First-principles data

With hybrid DFT (HSE06), we obtain for HfP2O6F2 [P-3m1] a calculated layer band gap of 6.82 eV.
Calculations on CaIn2O4(3 1 1) surface [Fd-3m, #227] (half a layer of In termination above 3 O) with DFT (r2SCAN) yield a filled surface states above valence top of 0.80 eV, an empty surface states below conduction bottom of 1.12 eV and a tensile surface stress averaged over directions of 1.1 N/m.
With hybrid DFT (HSE06), we obtain for a Si_Ga-Va_Ga pair in InGaZnO4 [P2/m, #10] (ordered mixed crystal) (remark: the host may rearrange around Si_Ga–v_Ga(+1); Si_Ga–v_Ga can rearrange into a lower defect) a net spin moment (charge +1) of 1 μB.
With hybrid DFT (HSE06), we obtain for the point defect C_O in cristobalite-type BPO4 [I-4, #82] a transition level above valence band (-1/-2) of 7.37 eV and a transition level below conduction band (-1/-2) of 2.15 eV.
Calculations on the point defect Li_Mg in low-pressure Mg3BN3 (crystallographic site 4f, x/a = 1/3, y/b = 2/3, z/c = 0.12) with r²SCAN with HSE06 band edges (remark: further charges may be stable) yield a transition level above valence band (0/-1) of 1.14 eV and a transition level below conduction band (0/-1) of 1.39 eV.
Calculations on the point defect H_i in BaPd(PO4)2 [C2/m, #12] (at the chemical potentials of the host's decomposition phases) with r²SCAN with HSE06 band edges (remark: further charges may be stable) yield a formation energy with Fermi level in mid gap of 0.34 eV.
Calculations on the (110) surface of SrIrSi2 [Cmcm] (ending in Sr over Si) with DFT (r2SCAN) yield a work function of 2.5 eV.
With r²SCAN+rVV10, we obtain for rhombohedral Bi(10-11) surface (Bi termination above Bi) a tensile surface stress averaged over directions of 2.0 N/m.
With DFT (r2SCAN), we obtain for CoNi2(0 1 1) surface [Immm, #71] (half a layer of Co termination above Ni) an outer atoms move out from slab middle (Co) of -0.16 Å.
Calculations on the point defect Gd_Ce in CeHf3O8 [P1, #1] with r²SCAN with HSE06 band edges yield an emission width at 300 K (electron capture at charge 0) of 0.58 eV.
Calculations on Cu2MgSiSe4(0 0 1) surface [I-42m, #121] (half a layer of Cu termination above 2 Se, from the bulk band edges) with hybrid DFT (HSE06) yield an electron affinity of 3.4 eV.
With DFT (r2SCAN), we obtain for B2 OsAl(1 0 0) surface (half a layer of Al termination above Os) an outer atoms move out from slab middle (Al) of -0.34 Å.